DFT results

GaS 4-layer slab, AbbA/BccB/CaaC/BccB stacking (sites lettered from the bottom, anions in capitals) was studied in optB86b-vdW (remark: not checked against measurements), where its Δz between the facing atomic planes of layers 1 and 2 (bottom layer = 1) equals 3.116 Å, its Δz between the facing atomic planes of layers 2 and 3 (bottom layer = 1) equals 3.113 Å and its Δz between the facing atomic planes of layers 3 and 4 (bottom layer = 1) equals 3.115 Å.